PBEsol ΔSCF on r2SCAN+rVV10 geometries gives an O atom (in C2H3O2; bonded to C, and to Hf of the surface; one of 2 alike) of reacted acetic acid (split into C2H3O2 (on Hf) and H (on O)) on amorphous HfO2 with 6.7 F per nm² (coverage 0.84 per nm²) (remark: its lab check passed, but had no case like this; one small patch, and a learned potential made the glass; the surface is metastable, as it has a lower form; other products may be lower) an O 1s core-electron binding energy (CEBE) from the adsorbate-free substrate's vacuum level on a scale anchored to one measured line of 537.89 eV and a binding energy offset of the oxygen 1s photoemission peak from the substrate's own peak of 2.12 eV.
r2SCAN ΔSCF on r2SCAN+rVV10 geometries gives a surface O atom (bonded to H and 2 Zr, and to Hf of the adsorbate; 0.2 Å below the adsorbate-free surface's top heavy atom) beside the adsorbed product of the step O-HfCl3* + H2O → O-HfCl2(OH)* + HCl (earlier: HfCl4 binds at O-H and loses Cl as HCl) on hydroxylated monoclinic ZrO2(-111), with 4.5 bridging OH per nm² (coverage 0.75 per nm²) (remark: its lab check passed, but had no case like this; the product may have lower forms) an O 1s core-electron binding energy (CEBE) from the adsorbate-free substrate's vacuum level on a scale anchored to one measured line of 536.78 eV, a binding energy offset of the oxygen 1s photoemission peak from the substrate's own peak of 2.12 eV, an initial-state contribution to the O 1s core-level shift relative to the substrate peak of 1.07 eV and a final-state (screening) contribution to the O 1s binding energy shift from the substrate line of 1.05 eV.